Compound	Symmetry	System	Theory	Remark	Result
NiSi2	Fm-3m	randomly placed interstitial N atoms, 5.8 per 100 lattice sites	r2SCAN on PBEsol geometries	not fully relaxed	approximate Ni share of the projected DOS at the Fermi level 65 %; approximate Si share of the projected DOS at the Fermi level 32 %; approximate N share of the projected DOS at the Fermi level 3 %
tantalum	Im-3m, #229	H atoms dispersed at random in the lattice interstices, c = 3.0/100 per lattice site	r2SCAN on PBEsol geometries	-	approximate Ta share of the projected DOS at the Fermi level 100 %; approximate H share of the projected DOS at the Fermi level 0.0 %
nickel monosilicide	Pnma, #62	Ni randomly substituted for Si, defect-to-lattice-site ratio 3.1:100, corresponding to 6% of the silicon positions	r2SCAN on PBEsol geometries	a cell changed shape, which a film might not allow	approximate Ni share of the projected DOS at the Fermi level 85 %; approximate Si share of the projected DOS at the Fermi level 15 %
TaN	P-6m2	randomly placed Cl atoms on N sites, 2.9 per 100 lattice sites, or 6% of the N sites	r2SCAN on PBEsol geometries	-	approximate Ta share of the projected DOS at the Fermi level 98 %; approximate N share of the projected DOS at the Fermi level 2 %; approximate Cl share of the projected DOS at the Fermi level 0.0 %
trimolybdenum silicide	Pm-3n, #223	atomic site-swapping disorder, long-range order parameter S = 0.89, with 1 fully ordered and 0 fully disordered	r2SCAN on PBEsol geometries	-	approximate Si share of the projected DOS at the Fermi level 2 %; approximate Mo share of the projected DOS at the Fermi level 98 %
iridium monosilicide	Pnma, #62	Ir randomly substituted for Si, defect-to-lattice-site ratio 3.0:100, corresponding to 6% of the silicon positions	r2SCAN on PBEsol geometries	a cell changed shape, which a film might not allow	approximate Si share of the projected DOS at the Fermi level 9 %; approximate Ir share of the projected DOS at the Fermi level 91 %
diplatinum silicide	I4/mmm, #139	Si randomly substituted for Pt, defect-to-lattice-site ratio 6.1:100, corresponding to 9% of the platinum positions	r2SCAN on PBEsol geometries	even the perfect host changes shape in PBEsol, so it may not keep this structure; many defects may have changed form on relaxing; a cell changed shape, which a film might not allow	approximate Si share of the projected DOS at the Fermi level 12 %; approximate Pt share of the projected DOS at the Fermi level 88 %
cobalt monosilicide	P213, #198	Ge randomly substituted for Si, defect-to-lattice-site ratio 6.2:100, corresponding to 12% of the silicon positions	r2SCAN on PBEsol geometries	-	approximate Co share of the projected DOS at the Fermi level 97 %; approximate Si share of the projected DOS at the Fermi level 2 %; approximate Ge share of the projected DOS at the Fermi level 1 %
YAl2	Fd-3m, #227	random vacancies on the Y sublattice, defect-to-lattice-site ratio 5.9:100, corresponding to 18% of the yttrium positions	r2SCAN on PBEsol geometries	-	approximate Y share of the projected DOS at the Fermi level 77 %; approximate Al share of the projected DOS at the Fermi level 23 %
molybdenum	Im-3m, #229	H atoms dispersed at random in the lattice interstices, c = 3.0/100 per lattice site	r2SCAN on PBEsol geometries	-	approximate Mo share of the projected DOS at the Fermi level 100 %; approximate H share of the projected DOS at the Fermi level 0.0 %
titanium aluminide	P4/mmm, #123	atomic site-swapping disorder, long-range order parameter S = 0.00, with 1 fully ordered and 0 fully disordered	r2SCAN on PBEsol geometries	-	approximate Ti share of the projected DOS at the Fermi level 95 %; approximate Al share of the projected DOS at the Fermi level 5 %
PdAl	P213	antisite disorder, long-range order parameter 0.75, where 1 is ordered and 0 random	r2SCAN on PBEsol geometries	-	approximate Al share of the projected DOS at the Fermi level 15 %; approximate Pd share of the projected DOS at the Fermi level 85 %
Ni2Al3	P-3m1	randomly placed Al vacancies, 12.0 per 100 lattice sites, or 20% of the Al sites	r2SCAN on PBEsol geometries	the lattice partly rebuilt itself on relaxing; a cell changed shape, which a film might not allow	approximate Al share of the projected DOS at the Fermi level 12 %; approximate Ni share of the projected DOS at the Fermi level 88 %
W5Si3	I4/mcm	randomly placed Si vacancies, 6.2 per 100 lattice sites, or 17% of the Si sites	r2SCAN on PBEsol geometries	-	approximate Si share of the projected DOS at the Fermi level 2 %; approximate W share of the projected DOS at the Fermi level 98 %
tantalum carbide	Fm-3m, #225	Al randomly substituted for Ta, defect-to-lattice-site ratio 12.0:100, corresponding to 24% of the tantalum positions	r2SCAN on PBEsol geometries	-	approximate Ta share of the projected DOS at the Fermi level 79 %; approximate C share of the projected DOS at the Fermi level 20 %; approximate Al share of the projected DOS at the Fermi level 1 %
TiSi2	Fddd	randomly placed B atoms on Si sites, 6.2 per 100 lattice sites, or 9% of the Si sites	r2SCAN on PBEsol geometries	-	approximate Ti share of the projected DOS at the Fermi level 82 %; approximate Si share of the projected DOS at the Fermi level 16 %; approximate B share of the projected DOS at the Fermi level 2 %
CoSi2	Fm-3m	randomly placed Si vacancies, 2.9 per 100 lattice sites, or 4% of the Si sites	r2SCAN on PBEsol geometries	-	approximate Co share of the projected DOS at the Fermi level 79 %; approximate Si share of the projected DOS at the Fermi level 21 %
rhodium aluminide	Pm-3m, #221	Ru randomly substituted for Rh, defect-to-lattice-site ratio 2.8:100, corresponding to 6% of the rhodium positions	r2SCAN on PBEsol geometries	-	approximate Rh share of the projected DOS at the Fermi level 90 %; approximate Al share of the projected DOS at the Fermi level 5 %; approximate Ru share of the projected DOS at the Fermi level 5 %
ScAl2	Fd-3m, #227	random vacancies on the Sc sublattice, defect-to-lattice-site ratio 5.9:100, corresponding to 18% of the scandium positions	r2SCAN on PBEsol geometries	-	approximate Sc share of the projected DOS at the Fermi level 81 %; approximate Al share of the projected DOS at the Fermi level 19 %
iridium	Fm-3m, #225	B atoms dispersed at random in the lattice interstices, c = 12.0/100 per lattice site	r2SCAN on PBEsol geometries	-	approximate Ir share of the projected DOS at the Fermi level 100 %; approximate B share of the projected DOS at the Fermi level 0.0 %
WC	P-6m2	randomly placed B atoms on C sites, 2.9 per 100 lattice sites, or 6% of the C sites	r2SCAN on PBEsol geometries	-	approximate W share of the projected DOS at the Fermi level 84 %; approximate C share of the projected DOS at the Fermi level 14 %; approximate B share of the projected DOS at the Fermi level 2 %
aluminum	Fm-3m, #225	B atoms dispersed at random in the lattice interstices, c = 5.8/100 per lattice site	r2SCAN on PBEsol geometries	-	approximate Al share of the projected DOS at the Fermi level 90 %; approximate B share of the projected DOS at the Fermi level 10 %
copper	Fm-3m, #225	C atoms dispersed at random in the lattice interstices, c = 5.8/100 per lattice site	r2SCAN on PBEsol geometries	-	approximate Cu share of the projected DOS at the Fermi level 95 %; approximate C share of the projected DOS at the Fermi level 5 %
titanium carbide	Fm-3m, #225	Si randomly substituted for Ti, defect-to-lattice-site ratio 12.0:100, corresponding to 24% of the titanium positions	r2SCAN on PBEsol geometries	-	approximate Ti share of the projected DOS at the Fermi level 63 %; approximate C share of the projected DOS at the Fermi level 34 %; approximate Si share of the projected DOS at the Fermi level 2 %